SrCdOSe (#186), in the BaCdOSe lattice
functional: DFT-r2SCAN
lowest Γ-point phonon frequency excluding acoustic modes (imaginary reported as negative): 33.62 cm⁻¹
ε_∞ (isotropic average): 4.850
n_avg (long-wavelength limit, mean over directions): 2.202

BaMgAl (#139), +1% uniaxial strain parallel to [110]
functional: DFT-PBEsol
lowest Γ-point phonon frequency excluding acoustic modes (imaginary reported as negative): 67.24 cm⁻¹

CsLiZnSe2 (#119), in the CsLiZnS2 lattice
functional: DFT-r2SCAN
lowest Γ-point phonon frequency excluding acoustic modes (imaginary reported as negative): 79.14 cm⁻¹
ε_∞ (isotropic average): 4.960
n_avg (long-wavelength limit, mean over directions): 2.227
Δn (n_e − n_o): -0.110

L12 Pt3Ag, +2% [110] uniaxial strain, lateral dimensions fixed
functional: DFT-PBEsol
lowest Γ-point phonon frequency excluding acoustic modes (imaginary reported as negative): 115.4 cm⁻¹

ordered MoSb0.5P0.5 (#31)
functional: DFT-PBEsol
lowest Γ-point phonon frequency excluding acoustic modes (imaginary reported as negative): 91.63 cm⁻¹
EPC constant λ: 0.617
electron mean free path at 300 K: 2.821 nm

LiAg2SbS4 (#82), +1% [110] uniaxial strain, lateral dimensions fixed
functional: PET-OMat-S (machine-learned potential)
lowest Γ-point phonon frequency excluding acoustic modes (imaginary reported as negative): 31.42 cm⁻¹

NiAs-type SnCu, +1% (0001) biaxial strain
functional: DFT-HSE06
lowest Γ-point phonon frequency excluding acoustic modes (imaginary reported as negative): 97.32 cm⁻¹

ordered CdS0.25Se0.75 (#160), +1% (0001) biaxial strain
functional: Stillinger-Weber (force field)
lowest Γ-point phonon frequency excluding acoustic modes (imaginary reported as negative): 51.55 cm⁻¹